Calculated properties

When SrRhGa (P4/nmm) (+1.5% biaxial strain in the (001) plane) is calculated with DFT (r2SCAN), the out-of-plane strain normal to (001) is -1.627 %.
We ran DFT (r2SCAN) on AgIn3Sb2Te2 (P-4m2) (+3% biaxial strain in the (001) plane) and found that its out-of-plane strain normal to (001) is -3.751 %.
We ran DFT (r2SCAN) on Sb2O5 (antimony pentoxide) (Fdd2) (-2% biaxial strain in the (001) plane) (remark: doubtful: two programs disagree under PBEsol) and found that its out-of-plane strain normal to (001) is 2.819 %.
We ran hybrid DFT (HSE06) on ordered Mg0.5Hg0.5Te (P-4m2) (-1% biaxial strain in the (001) plane) and found that its out-of-plane strain normal to (001) is 1.325 %.